We ran PET-OMAD-S (machine-learned potential) on GaB3N4 (P-43m) and found that its E$_{form}$ is -0.9 eV atom⁻¹.
When In4SbP3 (Cm) is calculated with SevenNet-0 (machine-learned potential), the E$_{form}$ is -0.1 eV atom⁻¹.
When K6Hg3O (C2/m) is calculated with rev-vdW-DF2 (remark: doubtful: it includes the strain energy of another functional's geometry), the E$_{form}$ is -0.5 eV atom⁻¹.
When the lead cadmium tin telluride Pb$_{3}$CdSnTe$_{5}$ (R3m) is calculated with r2SCAN, the E$_{form}$ is -0.4 eV atom⁻¹.
We ran rVV10 on SnPt2S2TeSe3 (Cm) and found that its E$_{form}$ is -0.4 eV atom⁻¹.
When AgAuCd$_{2}$Ga$_{2}$Te$_{6}$ (P1) is calculated with r2SCAN, the E$_{form}$ is -0.4 eV atom⁻¹.
We ran PBEsol on the zinc titanium tin oxide Zn$_{2}$TiSnO$_{6}$ (R3) and found that its E$_{form}$ is -2.0 eV atom⁻¹.
When the scandium cobalt aluminum germanide Sc$_{3}$CoAl$_{3}$Ge$_{2}$ (P$\bar{6}$2m) is calculated with optB88-vdW, the E$_{form}$ is -0.8 eV atom⁻¹.
When the cadmium tin zinc selenide Cd$_{2}$Sn$_{2}$ZnSe$_{5}$ (R3m) is calculated with LDA, the E$_{form}$ is -0.4 eV atom⁻¹.
When intermetallic Ta$_{2}$CrMn$_{2}$V (C2/m) is calculated with PET-OMat-S (machine-learned potential), the E$_{form}$ is -0.2 eV atom⁻¹.
When intermetallic Pt$_{8}$Co$_{2}$ZnHg (I4/mmm) is calculated with PBEsol, the E$_{form}$ is -0.1 eV atom⁻¹.
When NbV2Si6 (C222) is calculated with PET-MAD-S 1.6 (machine-learned potential), the E$_{form}$ is -0.5 eV atom⁻¹.